First-principles data

Task: estimate the DFT-PBEsol result for Ba substituting for Zr in ZrO2 in Pca21 (1 in 16) (remark: doubtful: two programs disagree under PBEsol).
Answer: substitution energy 7.2 eV

Q: What does SOGGA give for the (110) surface of RuRhZnSn in F-43m (4.4 Å film) (remark: doubtful: it includes the strain energy of another functional's geometry)?
A: The surface energy is 2.0 J/m2.

Q: What does DFT-r2SCAN give for the sodium copper arsenide Na2CuAs in Cmcm, No. 63?
A: The bulk modulus is 34 GPa.

Q: What does SevenNet-l3i5 (machine-learned potential) give for the intermetallic Y8ZnAl2(100) surface in C2/m, No. 12 (8.8 Å thick layer)?
A: The surface energy is 0.9 J/m2.

Q: What does DFT (LDA) give for a 2D form of Ti2Hf3S4Se6?
A: The ionization energy is 5.9 eV.

Task: estimate the DFT (LDA) result for the lanthanum yttrium oxide LaYO3 in C2/m, No. 12.
Answer: hole mass (harmonic mean over directions) 1.917 m_e

Task: estimate the LAK result for a (010)-oriented surface of radium strontium cadmium antimonide RaSrCdSb2 in Cmc21, No. 36 (9.4 Å thick layer).
Answer: calculated smallest direct gap 0.641 eV

Q: What does DFT-HSE06 give for the neutral F vacancy (V_F) in K4H3F in Pm-3m, No. 221 (periodic cell with 32 atoms)?
A: The calculated widest gap near the Fermi level is 2.862 eV, the calculated gap between filled and empty levels is 1.138 eV, the net spin moment of the cell is 1 μB and the largest spin moment on one atom is 0.013 μB.

Q: What does DFT-HSE06 give for intermetallic SrAg3Al2 in P6/mmm, No. 191?
A: The bulk modulus is 66 GPa.

Task: estimate the r2SCAN0 result for a Ti substitutional on La (Ti_La) in lanthanum copper sulfide LaCu3S3 in R-3, No. 148 (1 out of 4).
Answer: calculated widest gap near the Fermi level 2.539 eV, calculated gap between filled and empty levels 2.539 eV, net spin moment of the cell 1 μB and largest spin moment on one atom 0.964 μB

Task: estimate the DFT-PBEsol result for Pt substituting for Ru in MgSc3Ru2 in P4/mmm (1 in 8).
Answer: density of states within about 0.4 eV of the Fermi level 0.533 states/eV per atom

Q: What does DFT-HSE06 give for BiAg2SbSe4 in Imma, No. 74?
A: The formation energy is -0.3 eV/atom.

Task: estimate the DFT-HSE06 result for a (10-10)-cut slab of intermetallic TiV2 (~13 Å thick, outermost V replaced by Ta).
Answer: calculated band gap 0.0 eV

Task: estimate the DFT-HSE06 result for the (001) surface of LuVO3 in Pnma (7.7 Å film) (remark: doubtful).
Answer: electron affinity 2.3 eV

Task: estimate the DFT-r2SCAN result for a neutral Ti-on-Mo antisite (8-fold site) in TiMo in Pmmn (32-atom cell).
Answer: density of states within about 0.4 eV of the Fermi level 1.003 states/eV per atom

Q: What does DFT-HSE06 give for the (001) surface of ZnTiO3 in P-1 (10.0 Å film)?
A: The ionization energy is 8.4 eV.